r²SCAN predicts that tetragonal RhAg2Zn4 in I4/mmm has a density of states within about 0.2 eV of the Fermi energy of 0.310 states/eV per atom. PBEsol+D3(BJ) predicts that beta-Sn in I41/amd (+2% biaxial strain in the (110) plane, other dimensions held) has a density of states within about 0.2 eV of the Fermi energy of 0.466 states/eV per atom, an average v_F of 12.78 10⁵ m/s, an intraband plasma frequency ω_p (isotropic average) of 9.088 eV, a direction-averaged ρλ of 8.361 10⁻¹⁶ Ω m², an E(ε) − E(0) of 8.888 meV per atom and a mean in-plane stress (negative in compression) of 2.671 GPa. LDA predicts that tetragonal LaYSn2 in P4/mmm (using the LaYAl2 cell parameters) has a density of states within about 0.2 eV of the Fermi energy of 1.281 states/eV per atom and an average v_F of 3.102 10⁵ m/s. mBEEF predicts that trigonal In3GaN2As2 in P3m1 has a density of states within about 0.2 eV of the Fermi energy of 0.089 states/eV per atom. r²SCAN gives anti-rutile dititanium nitride a density of states within about 0.2 eV of the Fermi energy of 0.453 states/eV per atom, an intraband plasma frequency ω_p (isotropic average) of 3.913 eV, an intraband plasma frequency ω_p (E ∥ ab) of 3.086 eV, a c-axis Drude plasma frequency of 5.184 eV, a direction-averaged ρλ of 13.05 10⁻¹⁶ Ω m² and a (ρλ)_ab of 21.13 10⁻¹⁶ Ω m². LDA gives tetragonal ZrRuCoSi2 in I-4m2 a density of states within about 0.2 eV of the Fermi energy of 0.496 states/eV per atom. LDA predicts that hexagonal Zr4GaC2S in P-6m2 has a density of states within about 0.2 eV of the Fermi energy of 0.282 states/eV per atom. HISS predicts that orthorhombic PbSi4C in Imm2 (uniaxial [010] strain of -2.4%) has a density of states within about 0.2 eV of the Fermi energy of 0.213 states/eV per atom, an E(ε) − E(0) of 4.840 meV per atom and a uniaxial normal stress (compression negative) of -3.510 GPa. v2-sregTM predicts that V2Zn5In in C222 has a density of states within about 0.2 eV of the Fermi energy of 0.406 states/eV per atom, a degree of spin polarisation around E_F of -87.11 % and a max. atomic spin moment m_s of 2.047 μB. GGA-PBEsol predicts that tetragonal YAsTe in P4/nmm has a density of states within about 0.2 eV of the Fermi energy of 0.351 states/eV per atom. AM05+SOC gives TiBiSe2 in P-6m2 (remark: doubtful) a density of states within about 0.2 eV of the Fermi energy of 0.662 states/eV per atom. r2SCAN+D3(BJ) predicts that rhombohedral VSn2S3Se3 in R3 (biaxially strained by -1.2% in the (0001) plane) has a density of states within about 0.2 eV of the Fermi energy of 0.281 states/eV per atom, an E(ε) − E(0) of 3.155 meV per atom and a mean in-plane stress (negative in compression) of -1.859 GPa. AM05 gives ZrSi2CGe2 in Imm2 (+3% biaxial strain in the (100) plane) a density of states within about 0.2 eV of the Fermi energy of 0.325 states/eV per atom. r2SCAN+rVV10 predicts that trigonal Sn2S3Te in P3m1 (using the Zr2S3Te cell parameters) has a density of states within about 0.2 eV of the Fermi energy of 0.212 states/eV per atom. r2SCAN+SOC gives hexagonal YRuZn in P-6m2 a density of states within about 0.2 eV of the Fermi energy of 0.376 states/eV per atom and an average v_F of 5.747 10⁵ m/s. r²SCAN predicts that LiPdP in F-43m (on the lattice of CuPdP) has a density of states within about 0.2 eV of the Fermi energy of 0.495 states/eV per atom, an average v_F of 7.553 10⁵ m/s, an intraband plasma frequency ω_p (isotropic average) of 7.359 eV and a direction-averaged ρλ of 7.245 10⁻¹⁶ Ω m². GGA-PBEsol gives PdAg3 in P63/mmc a density of states within about 0.2 eV of the Fermi energy of 0.279 states/eV per atom and a total energy with respect to the Pm-3m structure of 6.49 meV per atom. AM05 gives hexagonal Mg2Ge (magnesium germanide) in P-62m a density of states within about 0.2 eV of the Fermi energy of 0.228 states/eV per atom. TPSS predicts that B20 PtAl in P213 (+1.2% uniaxial strain along [111]) has a density of states within about 0.2 eV of the Fermi energy of 0.212 states/eV per atom, an E(ε) − E(0) of 1.319 meV per atom and a uniaxial normal stress (compression negative) of 2.393 GPa. r²SCAN gives tetragonal ZrSnTe in P4/nmm a density of states within about 0.2 eV of the Fermi energy of 0.232 states/eV per atom. r²SCAN predicts that cubic MgYAu4 in F-43m has a density of states within about 0.2 eV of the Fermi energy of 0.537 states/eV per atom. LDA predicts that trigonal HfPt2S5Se in P3m1 has a density of states within about 0.2 eV of the Fermi energy of 0.117 states/eV per atom. optB86b-vdW predicts that tetragonal BaCu2AlS4 in I-42m has a density of states within about 0.2 eV of the Fermi energy of 0.487 states/eV per atom. r2SCAN+SOC gives trigonal VPtTe4 in P-3m1 a density of states within about 0.2 eV of the Fermi energy of 0.622 states/eV per atom, a max. atomic spin moment m_s of 2.024 μB and a magnitude of the largest atomic orbital magnetic moment of 0.086 μB.